{"compound": "Cu6TiNbSe8", "space_group": "P-42m, No. 111", "method": "r²SCAN", "K0 [GPa]": 34}